Calculated properties

tetragonal Ti$_5$Ni$_3$ (I4/mcm, No. 140) was studied in DFT (r2SCAN), where its volume equals 14.3 Å³/atom.
Within DFT (r2SCAN), hexagonal SrNi$_2$Cu$_3$ (P6/mmm, No. 191) (remark: metallic, and in good metals electrons carry most of the heat) is found to have a bulk over shear modulus of 2.28, a longitudinal sound speed of 4.84 km/s, a transverse sound speed of 2.55 km/s, a mean sound speed of 2.85 km/s, a Debye temperature of 345 K and a minimum lattice thermal conductivity of 0.91 W/(m K).
SbHSF10 (P21/c) was studied in r2SCAN+rVV10, where its mean Bader basin volume (Sb) equals 8.2 Å³, its mean Bader basin volume (H) equals 1.1 Å³, its mean Bader basin volume (S) equals 9.0 Å³ and its mean Bader basin volume (F) equals 14.8 Å³.
trigonal CsLiSeCl$_6$ (P312, No. 149) was studied in r2SCAN+rVV10, where its electron effective mass equals 8.40 m_e.
Within hybrid DFT (HSE06), orthorhombic Sr$_4$MnTaO$_8$ (Cmmm, No. 65) is found to have a theoretical band gap of 2.53 eV.
Within DFT (r2SCAN), CaW2B6 (Immm) is found to have a resistivity times mean free path along worst axis of 15.5 ×10⁻¹⁶ Ω m².
Within DFT (r2SCAN), tetragonal LaPd$_2$AsP (P4/nmm, No. 129) is found to have an interband ε2 (0.5 eV) of 71, an interband ε2 (0.75 eV) of 54, an interband ε2 (1 eV) of 24, an interband ε2 (1.25 eV) of 18, an interband ε2 (1.5 eV) of 14 and an interband ε2 (2 eV) of 11.
Within r2SCAN+rVV10, monoclinic C$_{10}$H$_2$Ag$_4$O$_8$ (P2$_1$/c, No. 14) is found to have a theoretical band gap of 2.28 eV.